DFT results

Formula	Symmetry	Case	Functional	Surface energy [J/m²]
SnBrF	P212121	(011) surface	r2SCAN	0.15
orthorhombic SnGeS2	Pmn21, no. 31	(010)-oriented surface	r²SCAN+rVV10	0.27
cubic BiKCs2F6	Fm-3m, no. 225	(100)-oriented surface, different surface termination	r²SCAN+rVV10	0.40
rhombohedral CuNi4Co3Si16	R-3m, no. 166	(10-17)-oriented surface, ISPIN = 1	r2SCAN	1.49